1. surface-fluorinated bixbyite Y2O3(111) (F coverage: 3.1 atoms/nm²), reaction Y* + 3 F* + 2 Al(CH3)3(g) → Y vacancy + YF(CH3)2(g) + 2 AlF(CH3)2(g) at a top Y atom (originally bonded to 3 O and 3 F), 1.94 nm² cell: rev-vdW-DF2//r²SCAN+rVV10 (remark: r2SCAN+rVV10 missed its lab check on which materials etch) overall reaction energy per atom removed 9.03 eV
2. MgF2 (bulk) (P42/mnm), etch reaction MgF2(s) + 2 HNMe2(g) → Mg(NMe2)2(g) + 2 HF(g): r²SCAN+rVV10 overall reaction energy per atom removed 7.29 eV